Formula & Space group & Case & Functional & Mean radial displacement of the defect's first coordination shell (positive outward) [Å] & Maximum change in position of a host atom [Å] \\
\hline
orthorhombic Hf$_{5}$Ru$_{6}$Sn & Immm & neutral hafnium vacancy (site 3 of 3), 24-atom cell & DFT-r2SCAN & 0.065 & 0.108 \\
orthorhombic HfSnSi$_{2}$O$_{8}$ & Cmmm & neutral hafnium-on-silicon antisite defect, 24-atom cell & DFT-HSE06 & 0.200 & 0.375 \\
tetragonal Ba$_{2}$Zn$_{4}$InGe$_{3}$ & P$\bar{4}$m2 & neutral zinc vacancy (site 1 of 3), 30-atom cell & DFT-r2SCAN & 0.098 & 0.145 \\
RbVSe2 & Fddd & neutral V vacancy (site 1 of 2), 32-atom cell & DFT-PBEsol & 0.082 & 0.191 \\
monoclinic Mg$_{2}$Zn$_{2}$STe$_{3}$ & Pm & neutral zinc vacancy (site 2 of 2), 32-atom cell & DFT-r2SCAN & -0.055 & 0.351 \\
monoclinic FeSeS & P2$_{1}$/c & neutral iron vacancy, 24-atom cell & DFT-HSE06 & 0.059 & 0.205 \\
tetragonal Hf$_{12}$Al$_{3}$Sn & P4/mmm & neutral hafnium vacancy (site 4 of 5), 32-atom cell & DFT-r2SCAN & -0.008 & 0.044 \\
triclinic In$_{3}$GaAs$_{3}$Sb & P1 & neutral indium-on-antimony antisite defect, 32-atom cell & DFT-r2SCAN & -0.030 & 0.376 \\